Crystal & Space group & Method & Calculated band gap [eV] \\
\hline
ScSbSe3 & Cm & HSE06+D3(BJ) & 1.3 \\